When gaseous BH3(NHMe2) (name: (dimethylamine)trihydridoboron) is calculated with G0W0@ωB97X-D3(BJ)//ωB97X-D3(BJ) (remark: not checked against measurements), the binding energy of occupied level 9 counted down from the HOMO, degenerate levels counted once is 22.4 eV, the binding energy of occupied level 10 counted down from the HOMO, degenerate levels counted once is 24.2 eV and the binding energy of occupied level 11 counted down from the HOMO, degenerate levels counted once is 30.1 eV. We ran G0W0@ωB97X-D3(BJ)//ωB97X-D3(BJ) on gaseous SiF3(NCO) (name: trifluoro(isocyanato)silane) (remark: not checked against measurements) and found that its binding energy of occupied level 9 counted down from the HOMO, degenerate levels counted once is 21.9 eV, its binding energy of occupied level 10 counted down from the HOMO, degenerate levels counted once is 30.2 eV, its binding energy of occupied level 11 counted down from the HOMO, degenerate levels counted once is 35.2 eV, its binding energy of occupied level 12 counted down from the HOMO, degenerate levels counted once is 38.3 eV and its binding energy of occupied level 13 counted down from the HOMO, degenerate levels counted once is 39.2 eV.